Simulation summary

## InN1−xAsx (x = 0.062) (P63mc, hexagonal), chemically disordered alloy
r²SCAN results
formation energy from the elements: -0.07 eV/atom

## SrW0.25Mo0.75O4 (I41/a), random alloy
r²SCAN results
formation energy from the elements: -2.80 eV/atom

## RuSi0.733Zr0.267 (Pm-3m), random alloy
r²SCAN results
formation energy from the elements: -0.67 eV/atom

## monoclinic Ca3Ge2As4 (P21/c, monoclinic)
r²SCAN results
formation energy from the elements: -0.93 eV/atom

## La3NiRh3Ge4 (Immm, orthorhombic), chemically disordered alloy
r²SCAN results
formation energy from the elements: -0.92 eV/atom

## Cu2CdSnTe0.4S3.6 (I-42m, tetragonal), chemically disordered alloy
r2SCAN+rVV10 results
formation energy from the elements: -0.48 eV/atom

## LaTa7O19 (P-6c2)
r²SCAN results
formation energy from the elements: -3.21 eV/atom

## monoclinic BaTi2O5 (C2, monoclinic)
r²SCAN results
formation energy from the elements: -3.39 eV/atom

## rhombohedral In3GaO6 (R-3, rhombohedral)
r²SCAN results
formation energy from the elements: -1.89 eV/atom

## monoclinic CaIn2I4 (C2/m, monoclinic)
r2SCAN+rVV10 results
formation energy from the elements: -1.06 eV/atom

## Cu2ZnGeTe3.917S0.083 (I-4, tetragonal), chemically disordered alloy
r2SCAN+rVV10 results
formation energy from the elements: -0.21 eV/atom

## Sr2V0.25Sn0.75O4 (I4/mmm, tetragonal), chemically disordered alloy
r2SCAN+U results
formation energy from the elements: -2.79 eV/atom

## NbxTa1−xFeP (x = 0.5) (Pnma, orthorhombic), chemically disordered alloy
r²SCAN results
formation energy from the elements: -0.76 eV/atom

## 1T-SnS2
r2SCAN+rVV10 results
formation energy from the elements: -0.52 eV/atom
lab value: formation enthalpy = -167 kJ/mol (298 K)

## tetragonal Cu2NbSe4 (P-42m, tetragonal)
r2SCAN+rVV10 results
formation energy from the elements: -0.49 eV/atom

## rhombohedral BaSn2As2 (R-3m, rhombohedral)
r2SCAN+rVV10 results
formation energy from the elements: -0.66 eV/atom